Calculated properties

r2SCAN+rVV10 run on Y5AlTe4 (I4/m) finished: plasma energy = 3.47 eV, rms electron group velocity at EF = 6.24 ×10⁵ m/s, product of resistivity and mean free path = 25.7 ×10⁻¹⁶ Ω m², lowest plasma frequency ωp = 3.27 eV, largest principal value of ωp = 3.85 eV, best-axis ρλ = 21.1 ×10⁻¹⁶ Ω m²
r²SCAN run on BaCa5Au6 (P2/m) finished: ΔEf = -0.78 eV per atom
r2SCAN+rVV10 run on BaAgBSe3 (C2/m) finished: effective electron mass in the b direction = 0.25 m₀, effective electron mass at 12° to the [10−1] direction = 0.82 m₀, effective electron mass at 10° to the [101] direction = 2.8 m₀
r²SCAN run on CaAg2TiS4 (I-42m) finished: average partial charge on silver by Bader partitioning = 0.43 e, average partial charge on calcium by Bader partitioning = 1.56 e, average partial charge on titanium by Bader partitioning = 1.81 e, average partial charge on sulfur by Bader partitioning = -1.06 e